First-principles data

r²SCAN+rVV10 predicts that Sn3(BO3)F3 (space group No. 146) has a density of 5.03 g/cm³, an energy above competing phases of 135 meV/atom and a cohesive energy of 4.85 eV/atom.
r²SCAN+rVV10 gives Ca2AcCu3O6 (space group C2/m) a density of 6.54 g/cm³, a cohesive energy of 5.31 eV/atom and a states at Fermi level of 0.14 per eV per atom.
r2SCAN meta-GGA gives Rb3Nb2O6 (space group No. 139) a density of 4.75 g/cm³, an energy above competing phases of 87 meV/atom, a cohesive energy of 5.36 eV/atom and a states at Fermi level of 0.20 per eV per atom.
DFT (PBEsol) predicts that BiCuO2 (space group No. 13) has a density of 7.19 g/cm³.
r2SCAN meta-GGA predicts that CaLuSe2 (space group No. 141) has a density of 6.56 g/cm³, a cohesive energy of 4.89 eV/atom and a states at Fermi level of 0.36 per eV per atom.
r2SCAN meta-GGA gives KHg (space group No. 2) a density of 5.32 g/cm³, an energy above competing phases of -22 meV/atom, a cohesive energy of 0.92 eV/atom and a states at Fermi level of 0.37 per eV per atom. Experimentally, it has a density of 5.47 g/cm³ (KHg type, triclinic).
r²SCAN+rVV10 predicts that Zn3AlAsTe3 (space group R3m) has a density of 5.28 g/cm³, an energy above competing phases of 53 meV/atom and a cohesive energy of 2.92 eV/atom.
r2SCAN meta-GGA predicts that MgThN2 (space group No. 156) has a density of 7.26 g/cm³ and a cohesive energy of 5.67 eV/atom.